First-principles data

HSE06 ΔSCF on r²SCAN+rVV10 geometries predicts that a C atom (bonded to 3 H and Si; one of 2 alike) of intact adsorbed SiMe2(NMe2)2 on surface-fluorinated monoclinic HfO₂(001) bearing 7.6 bridging fluorine atoms per square nanometer (coverage 0.95 per nm²) (remark: its lab check passed, but had no case like this; one of several forms of this termination; the surface is metastable, as it has a lower form) has a C 1s binding energy (referenced to the vacuum level of the adsorbate-free surface, calibrated to one measured line) of 289.97 eV.

r²SCAN ΔSCF on r²SCAN+rVV10 geometries predicts that a C atom (bonded to H, N and C; one of 2 alike) of intact adsorbed pyridine on bare (010) β-Ga₂O₃ (coverage 0.73 per nm²) (remark: its lab check passed, but had no case like this; the surface is metastable, as it has a lower form) has a C 1s binding energy (referenced to the vacuum level of the adsorbate-free surface, calibrated to one measured line) of 292.15 eV.

PBEsol ΔSCF on r²SCAN+rVV10 geometries predicts that a C atom (in C10H10O3Sc; bonded to H, 2 C and Sc; C-C 1.41 to 1.42 Å, C-Sc 2.45 Å; one of 5 alike) of the adsorbed product of the step O-Sc(C5H5)2* + O3 → O-Sc(C5H5)(C5H5O3)* (earlier: ScCp3 binds at O-H and loses Cp as CpH) on SiO₂(101) (α-cristobalite, single SiOH: 4.9 nm⁻²) (coverage 0.61 per nm²) (remark: its lab check passed, but had no case like this; the product may have lower forms) has a C 1s binding energy (referenced to the vacuum level of the adsorbate-free surface, calibrated to one measured line) of 289.83 eV.

PBEsol ΔSCF on r²SCAN+rVV10 geometries predicts that a C atom (bonded to 2 H, N and C; C-N 1.45 Å, C-C 1.53 Å) of intact adsorbed Hf(NEtMe)4 on bare TiN(100) (coverage 0.56 per nm²) (remark: its lab check passed, but had no case like this; the hole is probably overscreened in this small cell; a charge-transfer final state, so the main line may lie higher) has a binding energy of the C 1s photoemission line (zero at the Fermi level, calibrated using one measured line) of 286.85 eV.

r²SCAN ΔSCF on r²SCAN+rVV10 geometries gives a C atom (in a molecule with no bond to the surface; bonded to 3 H and N; one of 6 alike) of intact adsorbed ZrCp(NMe2)3 on β-Si3N4(0001) with 6.0 NH2 and 6.0 NH per nm² (coverage 0.67 per nm²) (remark: its lab check passed, but had no case like this) a C 1s binding energy (referenced to the vacuum level of the adsorbate-free surface, calibrated to one measured line) of 289.80 eV.

PBEsol ΔSCF on r²SCAN+rVV10 geometries predicts that a C atom (in C8H25HfN4; bonded to 3 H and N; C-N 1.46 Å; one of 2 alike) of reacted Hf(NMe2)4 (turned into C8H25HfN4 (with H from the slab, on O)) on OH/H-terminated Si₀.₅Ge₀.₅(100) (OH on Si and H on Ge of each dimer, alternating sides along the row) (coverage 0.82 per nm²) (remark: its lab check passed, but had no case like this; one random arrangement of the alloy; other products may be lower) has a C 1s binding energy (referenced to the vacuum level of the adsorbate-free surface, calibrated to one measured line) of 289.57 eV.

PBEsol ΔSCF on r²SCAN+rVV10 geometries predicts that a C atom (in C5H7O2; bonded to O and 2 C, and to Rh of the surface; one of 2 alike) of the adsorbed product of the step Cu(acac)2 → Cu(acac)* + acac* on bare Rh(111) (coverage 1.01 per nm²) (remark: its lab check passed, but had no case like this; the product may have lower forms) has a binding energy of the C 1s photoemission line (zero at the Fermi level, calibrated using one measured line) of 285.16 eV.

r²SCAN ΔSCF on r²SCAN+rVV10 geometries predicts that a C atom (bonded to O and 2 C, and to O of the surface) of intact adsorbed hexafluoroacetylacetone (enol) on clean hexagonal La₂O₃(0001) (coverage 0.83 per nm²) (remark: its lab check passed, but had no case like this; a little less sure, as it converged slowly) has a C 1s binding energy (referenced to the vacuum level of the adsorbate-free surface, calibrated to one measured line) of 293.10 eV.

HSE06 ΔSCF on r²SCAN+rVV10 geometries gives a C atom (bonded to H, O and C, and to O of the surface) of intact adsorbed MeCHO on hydroxyl-covered monoclinic ZrO₂(1̄11) with a bridging OH density of 4.5 × 10¹⁴ cm⁻² (coverage 0.75 per nm²) (remark: its lab check passed, but had no case like this; a bond of the surface opens) a C 1s binding energy (referenced to the vacuum level of the adsorbate-free surface, calibrated to one measured line) of 292.62 eV.

HSE06 ΔSCF on r²SCAN+rVV10 geometries predicts that a C atom (in C12H10Co2O6; bonded to O, C and 2 Co) of reacted dicobalt hexacarbonyl tert-butylacetylene (rearranged) on bare AlN(10-10) (coverage 0.59 per nm²) (remark: its lab check passed, but had no case like this; other products may be lower; less sure, as electrons probably drifted into a level that the hole pulls down) has a C 1s binding energy (referenced to the vacuum level of the adsorbate-free surface, calibrated to one measured line) of 291.17 eV.

RPBE ΔSCF on r²SCAN+rVV10 geometries gives a C atom (bonded to 3 H, and to 2 Mo of the surface) of intact adsorbed AlHMe2 on bare (110)-oriented molybdenum surface (coverage 0.89 per nm²) (remark: its lab check passed, but had no case like this; partly dissociated, with a bond stretched by over 18%; at best metastable, as a reacted form is lower) a binding energy of the C 1s photoemission line (zero at the Fermi level, calibrated using one measured line) of 284.12 eV.

HSE06 ΔSCF on r²SCAN+rVV10 geometries gives a C atom (bonded to H and 2 N; C-N 1.33 to 1.34 Å) of intact adsorbed 1,2,4-triazole on surface-hydroxylated anatase TiO₂(001) (4.7 OH_t/nm²) (coverage 0.78 per nm²) (remark: the real surface's full reconstruction is left out) a C 1s binding energy (referenced to the vacuum level of the adsorbate-free surface, calibrated to one measured line) of 292.08 eV.

PBEsol ΔSCF on r²SCAN+rVV10 geometries predicts that a C atom (in C2H3O2, which has no bond to the surface; bonded to 2 O and C) of reacted acetic acid (split into C2H3O2 (with no bond to the surface) and H (on N)) on NH₂-terminated GaN(0001) with NH₃ replacing NH₂ on one in four of the top Ga atoms (coverage 0.95 per nm²) (remark: its lab check passed, but had no case like this; the slab has an unscreened polarization field; the slab's own field lowers the top's lines by roughly 0.2 eV against the substrate's; other products may be lower) has a C 1s binding energy (referenced to the vacuum level of the adsorbate-free surface, calibrated to one measured line) of 291.74 eV.

r²SCAN ΔSCF on r²SCAN+rVV10 geometries predicts that a C atom (in a molecule with no bond to the surface; bonded to 2 H, C and Ga; one of 3 alike) of intact adsorbed GaEt3 on bare CoSi₂(111) slab whose topmost trilayer is Si–Co–Si (coverage 0.91 per nm²) (remark: its lab check passed, but had no case like this; at best metastable, as a reacted form is lower; a charge-transfer final state, so the main line may lie higher) has a binding energy of the C 1s photoemission line (zero at the Fermi level, calibrated using one measured line) of 282.19 eV.

PBEsol ΔSCF on r²SCAN+rVV10 geometries predicts that a C atom (in a molecule with no bond to the surface; bonded to 2 F and C; one of 2 alike) of intact adsorbed hexafluorobutadiene on a-Al₂O₃ (7.2 OH/nm²) (coverage 0.90 per nm²) (remark: its lab check passed, but had no case like this; one small patch, and a learned potential made the glass; the surface is metastable, as it has a lower form) has a C 1s binding energy (referenced to the vacuum level of the adsorbate-free surface, calibrated to one measured line) of 294.95 eV.

HSE06 ΔSCF on r²SCAN+rVV10 geometries gives a C atom (bonded to 3 F and C; one of 2 alike) of intact adsorbed hexafluoroacetylacetone (enol) on (0001) face of wurtzite-structure ZnO after hydroxylation, carrying 5.6 OH bridges per nm² (coverage 0.92 per nm²) (remark: its lab check passed, but had no case like this; the slab has an unscreened polarization field; the slab's own field lowers the top's lines by roughly 0.2 eV against the substrate's; a bond of the surface opens) a C 1s binding energy (referenced to the vacuum level of the adsorbate-free surface, calibrated to one measured line) of 295.43 eV.